DFT results

With PBEsol, we obtain for Ba2MgS2Cl2 in I4/mmm a lowest q = 0 optical phonon frequency ν_opt (minus sign if imaginary) of 35.58 cm-1, a mean clamped-ion dielectric constant of 4.153, a polarization-averaged long-wavelength refractive index of 2.038 and a birefringence n∥ − n⊥ relative to the optic axis of -0.064.

Calculations on SrNiSi in P4/nmm (-0.5% biaxial strain in the (001) plane) with r2SCAN yield a lowest q = 0 optical phonon frequency ν_opt (minus sign if imaginary) of 84.79 cm-1.

With r2SCAN, we obtain for Rb2SCl4IBr in I4mm a lowest q = 0 optical phonon frequency ν_opt (minus sign if imaginary) of 18.54 cm-1, a mean clamped-ion dielectric constant of 4.136 and a polarization-averaged long-wavelength refractive index of 2.034.

Calculations on Au2In2B in Immm with PET-MAD-S 1.6 (machine-learned potential) yield a lowest q = 0 optical phonon frequency ν_opt (minus sign if imaginary) of -169.8 cm-1.

With rVV10, we obtain for Al2SeS in P3m1 (using the Ga2SeS cell parameters) a lowest q = 0 optical phonon frequency ν_opt (minus sign if imaginary) of 27.65 cm-1.

Calculations on WMoSi in Pmmn with PBEsol yield a lowest q = 0 optical phonon frequency ν_opt (minus sign if imaginary) of 124.8 cm-1, an electron-phonon coupling strength λ of 0.405 and an electron mean free path at 300 K of 7.443 nm.

With HSE06, we obtain for W2IrNi in Pmm2 (uniaxial ε_[100] = +3%, ε⊥ = 0) a lowest q = 0 optical phonon frequency ν_opt (minus sign if imaginary) of 74.55 cm-1.

With PET-MAD-S 1.6+D3(BJ) (machine-learned potential), we obtain for Ra3CaO4 in Cmmm a lowest q = 0 optical phonon frequency ν_opt (minus sign if imaginary) of -158.2 cm-1.

With r²SCAN+D4, we obtain for K2MgBrClI2 in Immm a lowest q = 0 optical phonon frequency ν_opt (minus sign if imaginary) of 40.91 cm-1, a mean clamped-ion dielectric constant of 3.013 and a polarization-averaged long-wavelength refractive index of 1.736.

Calculations on MoNi in Pmma (shear strain of +6.75% between the [001] and [100] directions) with PET-MAD-S 1.6 (machine-learned potential) yield a lowest q = 0 optical phonon frequency ν_opt (minus sign if imaginary) of 91.54 cm-1.

With r2SCAN, we obtain for MgRu2Ge2 in I4/mmm a lowest q = 0 optical phonon frequency ν_opt (minus sign if imaginary) of 105.5 cm-1, a basal-plane resistivity due to electron-phonon scattering at 300 K of 21.36 μΩ cm, a phonon-limited electrical resistivity ρc at 300 K of 49.58 μΩ cm, an electron-phonon coupling strength λ of 0.184 and an electron mean free path at 300 K of 16.95 nm.

Calculations on Bi2SO6 in C2/c with r2SCAN yield a lowest q = 0 optical phonon frequency ν_opt (minus sign if imaginary) of 63.95 cm-1, a mean clamped-ion dielectric constant of 4.841 and a polarization-averaged long-wavelength refractive index of 2.200.

Calculations on MgSiO3 in R3c (at a pressure of 4.5 GPa) with r2SCAN yield a lowest q = 0 optical phonon frequency ν_opt (minus sign if imaginary) of 291.8 cm-1, an isotropic average of the lattice thermal conductivity tensor at 300 K of 24.83 W m-1 K-1, a lattice contribution to the thermal conductivity normal to the c axis at 300 K of 25.14 W m-1 K-1, a κL along the c axis at 300 K of 24.22 W m-1 K-1 and a κl,avg (300 K, no isotope scattering) of 25.28 W m-1 K-1. Experiment gives MgSiO3 (enstatite, Pbca) at ambient pressure a thermal conductivity of 4.34 W/(m K) (293 K) and a thermal conductivity of 4.5 W/(m K) (298 K, average of literature measurements, mostly 20-35 C).

With HSE06, we obtain for HfAl2Mn3 in P4/mmm a lowest q = 0 optical phonon frequency ν_opt (minus sign if imaginary) of 110.9 cm-1.

With SG4, we obtain for GeSi6C in P3m1 (+1.5% isotropic strain within the (0001) plane) a lowest q = 0 optical phonon frequency ν_opt (minus sign if imaginary) of 53.11 cm-1.

With r2SCAN, we obtain for CdGa2O4 in P-42m (+1.2% biaxial strain in the (001) plane) a lowest q = 0 optical phonon frequency ν_opt (minus sign if imaginary) of 89.12 cm-1, a mean clamped-ion dielectric constant of 3.576 and a polarization-averaged long-wavelength refractive index of 1.891.

With PET-OMAD-S (machine-learned potential), we obtain for Cd5Se4Te in R3m a lowest q = 0 optical phonon frequency ν_opt (minus sign if imaginary) of 21.28 cm-1, an isotropic average of the lattice thermal conductivity tensor at 300 K of 3.952 W m-1 K-1, a lattice contribution to the thermal conductivity normal to the c axis at 300 K of 4.048 W m-1 K-1, a κL along the c axis at 300 K of 3.758 W m-1 K-1 and a κl,avg (300 K, no isotope scattering) of 4.012 W m-1 K-1.

Calculations on Li2PtH6 in Fm-3m (+3.6% biaxial strain in the (001) plane) with LDA yield a lowest q = 0 optical phonon frequency ν_opt (minus sign if imaginary) of 151.5 cm-1, a mean clamped-ion dielectric constant of 4.525, a polarization-averaged long-wavelength refractive index of 2.127 and a birefringence n∥ − n⊥ relative to the optic axis of 0.002.

With HSE06, we obtain for Ga2AlBN4 in P-42m a lowest q = 0 optical phonon frequency ν_opt (minus sign if imaginary) of 208.3 cm-1.

With SevenNet-0 (machine-learned potential), we obtain for Ru2NiAl3 in P-3m1 (+1.5% biaxial strain in the (0001) plane) a lowest q = 0 optical phonon frequency ν_opt (minus sign if imaginary) of 69.98 cm-1.

Calculations on BaMgIn3 in I-4m2 (+1% isotropic strain within the (001) plane) with SevenNet-0 (machine-learned potential) yield a lowest q = 0 optical phonon frequency ν_opt (minus sign if imaginary) of 24.24 cm-1.

With PET-OMAD-S (machine-learned potential), we obtain for PdTe5 in P2/m (shear strain of +1.8% between the [100] and [010] directions) a lowest q = 0 optical phonon frequency ν_opt (minus sign if imaginary) of 61.92 cm-1.

Calculations on Ba2MgS2I2 in I4/mmm with PBEsol yield a lowest q = 0 optical phonon frequency ν_opt (minus sign if imaginary) of 52.05 cm-1, a mean clamped-ion dielectric constant of 4.973, a polarization-averaged long-wavelength refractive index of 2.230 and a birefringence n∥ − n⊥ relative to the optic axis of 0.026.

With SevenNet-0 (machine-learned potential), we obtain for Mg3Sc4Ru in P4/mmm (remark: doubtful: it relaxed to a cell whose proportions differ from the given one's by over 8%) a lowest q = 0 optical phonon frequency ν_opt (minus sign if imaginary) of 58.22 cm-1.

Calculations on Cu2ThBr6 in P-31m with MACE-MPA-0+D3(BJ) (machine-learned potential) yield a lowest q = 0 optical phonon frequency ν_opt (minus sign if imaginary) of -40.13 cm-1.

With rVV10, we obtain for SnH4 in C2/c (at a pressure of 1 GPa) a lowest q = 0 optical phonon frequency ν_opt (minus sign if imaginary) of 34.41 cm-1.

Calculations on Ta2AsP in Imm2 with SevenNet-0 (machine-learned potential) yield a lowest q = 0 optical phonon frequency ν_opt (minus sign if imaginary) of 94.40 cm-1.

With r2SCAN, we obtain for KBiSn2O6 in P4mm a lowest q = 0 optical phonon frequency ν_opt (minus sign if imaginary) of -53.95 cm-1.

With PET-MAD-S 1.6 (machine-learned potential), we obtain for Rb2NaInI4 in P2/m a lowest q = 0 optical phonon frequency ν_opt (minus sign if imaginary) of 25.93 cm-1.

Calculations on Hf2Si in I4/mcm (uniaxial ε_[110] = +2%, ε⊥ = 0) with PBEsol yield a lowest q = 0 optical phonon frequency ν_opt (minus sign if imaginary) of 103.4 cm-1.

With r2SCAN, we obtain for Gd2Ni2GeSi in P-6m2 a lowest q = 0 optical phonon frequency ν_opt (minus sign if imaginary) of 73.23 cm-1.

With PBEsol, we obtain for ScRuCo2C in P4/mmm (-2% biaxial strain in the (001) plane) a lowest q = 0 optical phonon frequency ν_opt (minus sign if imaginary) of 126.9 cm-1.